Simulation summary

LiCuNp2O2Te2 (P-4m2) | r2SCAN meta-GGA | splitting between the top valence band and the next same-spin band 0.00 eV